DFT results

| compound | space group | method | result |
|---|---|---|---|
| As3P | P-3m1 | rVV10 | atomic volume 25 A^3/atom |
| NbMoGe<sub>2</sub> | P3m1 | DFT (r2SCAN) | density of states within about 0.2 eV of the Fermi energy 0.530 states/eV per atom |